DFT results

[vdW-DF2] ScZr4TiSi4 (space group P4/m), Ge substituting for Si, 1 in 16: density of electronic states g(E) within roughly 0.4 eV on either side of the Fermi level = 0.845 states/eV per atom
[r²SCAN-L] NbV₅C₄ (space group P4/m): ΔHf = -0.32 eV atom⁻¹
[HSE06] ZrSnPtS₆ (space group Cm): electron effective mass = 0.94 m_0
[PET-OMAD-S (machine-learned potential)] Mg₃Pt₃Al₂ (space group P6₃/mcm), neutral interstitial Pt (Ptᵢ), 32-atom supercell, elemental reference states: defect formation enthalpy ΔHf = 0.34 eV
[PBEsol] MnFeNi₆ (space group P4/mmm), Co substitutional on Ni (CoNi) (next to 2 Fe, 2 Mn and 8 Ni), site fraction 1/24: lattice parameter a = 3.502 Å, lattice parameter c = 6.992 Å, avg. dopant–NN distance (12 neighbors) = 2.472 Å, change in cell volume per atom = -0.065 %
[LDA] Y2AsSb, (11-20) film, about 8 Å thick (on the ordered crystal's own axes), with La for the outermost Y (remark: doubtful): vacuum work function = 3.20 eV
[BEEF-vdW] GaAlB₂P₄ (space group Cm), (010) surface plane, thickness t = 8.7 Å (remark: doubtful: it includes the strain energy of another functional's geometry): γ_surf = 0.91 J m⁻²
[r²SCAN+SOC] Pd₇CuP₂ (space group I4/mmm) (remark: doubtful: it includes the strain energy of another functional's geometry): ΔHf = -0.38 eV atom⁻¹
[SOGGA] Cu₄Tl₃InTe₈ (space group C2) (remark: doubtful: it includes the strain energy of another functional's geometry): ΔHf = -0.07 eV atom⁻¹
[HSE06] ZrMoSi (space group Pnma), (100) surface plane, thickness t = 3.5 Å: density of electronic states g(E) within roughly 0.2 eV on either side of the Fermi level = 0.534 states/eV per atom
[MVS] Zr₄NbC₂N₃ (space group R3m): density of electronic states g(E) within roughly 0.4 eV on either side of the Fermi level = 0.259 states/eV per atom
[LDA] KIrSe₂ (space group R3̄m) (remark: doubtful): directional harmonic mean hole mass ⟨1/mh*⟩⁻¹ = 0.819 m_0
[MACE-MPA-0 (machine-learned potential)] ScZrTi2P2 (space group I4mm), (100) surface, 5.5 Å film: γ_surf = 1.74 J m⁻²
[WC] Ru2RhCo2Al5 (space group Pm) (remark: doubtful: it includes the strain energy of another functional's geometry): ΔHf = -0.72 eV atom⁻¹
[HSE06] Pt3Sn4 (space group C2/m), (001) surface, 16.2 Å film: vacuum work function = 4.50 eV
[r2SCAN] SrFeRhAs₂ (space group I4̄m2), (100) surface plane, thickness t = 6.0 Å: total magnetic moment per atom = 0.49 μB per atom